* Pd4NiIr in #38, +0.75% biaxial strain in the (001) plane: GGA-PBEsol unit-cell edge length a 4.477 angstrom, unit-cell edge length b 2.719 angstrom, c-axis length 13.82 angstrom, density ρ 13.36 g/cm³, mean nearest-neighbour (NN) spacing 2.648 angstrom, d_min(Ir–first shell) 2.680 angstrom
* PdMnP in #189, spins parallel: GGA-PBEsol unit-cell edge length a 6.230 angstrom, c-axis length 3.539 angstrom, density ρ 8.054 g/cm³, mean nearest-neighbour (NN) spacing 2.368 angstrom
* SnAlPt2Ca in #129, -2% uniaxial strain along [110]: r²SCAN unit-cell edge length a 4.230 angstrom, c-axis length 11.33 angstrom, density ρ 9.444 g/cm³, mean nearest-neighbour (NN) spacing 2.717 angstrom, d_min(Ca–first shell) 3.207 angstrom, longest center-to-vertex distance in the Ca coordination polyhedron 3.673 angstrom
* MnGe in P6/mmm, no spin: r²SCAN unit-cell edge length a 4.917 angstrom, c-axis length 4.043 angstrom, density ρ 7.507 g/cm³, mean nearest-neighbour (NN) spacing 2.462 angstrom